Calculated properties

rev-vdW-DF2 gives Si3H8 adsorbed on Si-terminated MnP-type RhSi(011) (axes b < a < c) precovered with 4.4 CH2CHCH2 per nm² (1.58 nm² cell) a net Bader charge on the adsorbate of 0.01 e, a work function change on adsorption of -0.07 eV and a highest harmonic wavenumber of the adsorbate of 2163 cm-1.
rev-vdW-DF2 predicts that COOH adsorbed on Ir(111) precovered with 7.8 Cl per nm² (1.03 nm² cell) (remark: the layer rearranges into a higher form than its reference, and a lower one may exist; the search may have missed a lower arrangement of the layer) has a net Bader charge on the adsorbate of -0.20 e, a work function change on adsorption of 0.04 eV and a highest harmonic wavenumber of the adsorbate of 2883 cm-1.
r2SCAN+rVV10 gives CF2 adsorbed on GaN(0001) with 3/4 of the surface Ga atoms capped by H (0.95 intact molecules per nm²) (remark: the slab has an unscreened polarization field; at best metastable, as a reacted form is lower in r2SCAN+rVV10) a net Bader charge on the adsorbate of 0.08 e and a vacuum level shift on adsorption of -0.69 eV.
rev-vdW-DF2 predicts that an adsorbed Cl atom on the Si-terminated Mo3Si(110) surface precovered with 17.7 F atoms/nm² (supercell area of 1.35 nm²) (remark: the surface itself rearranges; the layer rearranges into a higher form than its reference, and a lower one may exist) has a net Bader charge on the adsorbate of -0.58 e, a work function change on adsorption of -0.19 eV and a highest harmonic wavenumber of the adsorbate of 237 cm-1.
rev-vdW-DF2 predicts that WO2Cl2 adsorbed on Si-terminated tetragonal WSi2(112) precovered with 12.1 O per nm² (1.24 nm² cell) (remark: the surface itself rearranges; the layer rearranges into a higher form than its reference, and a lower one may exist; an adsorbed state may be short-lived; it may split as it lands; may include a further rebuilding of the surface) has a net Bader charge on the adsorbate of -1.92 e, a work function change on adsorption of 0.16 eV and a highest harmonic wavenumber of the adsorbate of 707 cm-1.
rev-vdW-DF2 predicts that HCOOH adsorbed on Ru(0001) already carrying 5.9 Cl adatoms per square nanometre (supercell area of 1.02 nm²) has a net Bader charge on the adsorbate of -0.01 e, a work function change on adsorption of -0.45 eV and a highest harmonic wavenumber of the adsorbate of 3026 cm-1.
rev-vdW-DF2 predicts that HCO on Mo(110) with 2.7 preadsorbed N(CH3)2 per nm² (supercell area of 1.12 nm²) has a net Bader charge on the adsorbate of -1.22 e, a work function change on adsorption of -0.02 eV and a highest harmonic wavenumber of the adsorbate of 2897 cm-1.
rev-vdW-DF2 gives CHC(O)CHC(O)O/Rh(100) a net Bader charge on the adsorbate of -1.20 e, a work function change on adsorption (one adsorbate per 1.16 nm²) of -0.03 eV and a highest harmonic wavenumber of the adsorbate of 3072 cm-1.
rev-vdW-DF2 gives CO on the Ni-terminated (100) surface of δ-Ni2Si (axes b < a < c) bearing 15.3 Si atoms per nm² (supercell area of 1.05 nm²) (remark: the surface itself rearranges) a net Bader charge on the adsorbate of -2.07 e, a work function change on adsorption of 0.12 eV and a highest harmonic wavenumber of the adsorbate of 1087 cm-1.
rev-vdW-DF2 predicts that SiHCl3* on Si-terminated C54-TiSi2(111) precovered by I* at 5.9 nm⁻² (supercell area of 1.36 nm²) (remark: the layer has a lower arrangement that the search missed) has a net Bader charge on the adsorbate of -0.04 e, a work function change on adsorption of 0.03 eV and a highest harmonic wavenumber of the adsorbate of 2232 cm-1.
rev-vdW-DF2 predicts that SiHI2 adsorbed on Si-terminated IrSi(011) (axes b < a < c) precovered with 8.9 Cl per nm² (supercell area of 1.57 nm²) has a net Bader charge on the adsorbate of 0.96 e, a work function change on adsorption of -0.43 eV and a highest harmonic wavenumber of the adsorbate of 1913 cm-1.
r2SCAN+rVV10 predicts that W(NtBu)2(NMe2)2 adsorbed on bare wurtzite ZnO(10-10) (0.54 intact molecules per nm²) has a net Bader charge on the adsorbate of 0.16 e and a vacuum level shift on adsorption of -0.87 eV.